According to HSE06, O on N's site next to a vacancy of N in β-Si3N4 in P63/m (charge -1, spin 1/2, on the N site with 3 Si at a mean 1.73 Å and the N site with 3 Si at a mean 1.74 Å, about Cs symmetry, nucleus: N with 3 Si at 1.68 to 1.73 Å, 3.23 Å from the atom with the most spin, mean of 2 alike) has a ¹⁴N isotropic hyperfine coupling constant of 1.78 MHz, a ¹⁴N dipolar HFCC A$_{dip}$ (A∥ = A$_{iso}$ + 2A_dip) of 0.23 MHz, a ¹⁴N NQCC of -1.81 MHz, an EFG asymmetry parameter η of 0.26, a Voronoi spin population of the atom of 0.004 electrons and a s contribution to the site's PAW-sphere spin magnetisation of 0.001 electrons.